First-principles data

At the r2SCAN+U+rVV10 and HSE06 level, CoSb2O3Br2 (P-1) shows a highest polar longitudinal optical phonon frequency of 679 cm⁻¹.
According to r2SCAN and r2SCAN+rVV10, α-PtO2 (P63mc) has a highest polar longitudinal optical phonon frequency of 651 cm⁻¹.
At the r2SCAN level, Sn2P2S6 (P21/c) shows a highest polar longitudinal optical phonon frequency of 593 cm⁻¹.
At the r2SCAN level, Ca3Ga4O9 (Cmm2) shows a highest polar longitudinal optical phonon frequency of 792 cm⁻¹.
Measurements on Ga2S3 (γ, F-43m) find a zone-centre LO phonon of 10.8 THz, or 360 cm⁻¹ (298 K, infrared reflectivity). At the r2SCAN level, hexagonal Ga2S3 shows a highest polar longitudinal optical phonon frequency of 427 cm⁻¹.
At the r2SCAN level, Ba3(BO3)P (P63/mmc) shows a highest polar longitudinal optical phonon frequency of 1246 cm⁻¹.
At the r2SCAN and r2SCAN+rVV10 level, Cs2S5 (P212121) shows a highest polar longitudinal optical phonon frequency of 512 cm⁻¹.
According to r2SCAN, CaNb2O3(PO4)2 (C2/c) has a highest polar longitudinal optical phonon frequency of 1196 cm⁻¹.
According to r2SCAN, BaMgO2 (P3121) has a highest polar longitudinal optical phonon frequency of 669 cm⁻¹.
According to r2SCAN+U and HSE06, SrLa3Mn3CrO12 (R3) has a highest polar longitudinal optical phonon frequency of 727 cm⁻¹.
At the r2SCAN level, CuAl3Se5 (P1) shows a highest polar longitudinal optical phonon frequency of 424 cm⁻¹.
At the r2SCAN and HSE06 level, Li3Nb4O12 (P1) shows a highest polar longitudinal optical phonon frequency of 918 cm⁻¹.
At the r2SCAN and r2SCAN+rVV10 level, BaS2 (C2/c) shows a highest polar longitudinal optical phonon frequency of 223 cm⁻¹.
According to r2SCAN+U and HSE06, BaW2O6 (C2/m) has a highest polar longitudinal optical phonon frequency of 766 cm⁻¹.
At the r2SCAN+U and HSE06 level, MnSe3O9 (Cc) shows a highest polar longitudinal optical phonon frequency of 997 cm⁻¹.
According to r2SCAN+U and HSE06, MnInGaO4 (Imma) has a highest polar longitudinal optical phonon frequency of 667 cm⁻¹.
At the r2SCAN level, xenotime-type LuAsO4 shows a highest polar longitudinal optical phonon frequency of 941 cm⁻¹.
According to r2SCAN, SrCuInS3 (P21/m) has a highest polar longitudinal optical phonon frequency of 305 cm⁻¹.
According to r2SCAN, Na3BiMg2O6 (C2/m) has a highest polar longitudinal optical phonon frequency of 617 cm⁻¹.
According to r2SCAN, MgZnSeS (P3m1) has a highest polar longitudinal optical phonon frequency of 389 cm⁻¹.
According to r2SCAN+U and HSE06, BaMnIrO6 (P312) has a highest polar longitudinal optical phonon frequency of 699 cm⁻¹.
At the r2SCAN level, SrB2S4 (R-3) shows a highest polar longitudinal optical phonon frequency of 964 cm⁻¹.
At the r2SCAN level, SbP3O9 (Cc) shows a highest polar longitudinal optical phonon frequency of 1328 cm⁻¹.
At the r2SCAN level, Pb2O(SeO4) (C2/m) shows a highest polar longitudinal optical phonon frequency of 891 cm⁻¹.
At the r2SCAN level, Li2HfF6 (P-31m) shows a highest polar longitudinal optical phonon frequency of 607 cm⁻¹.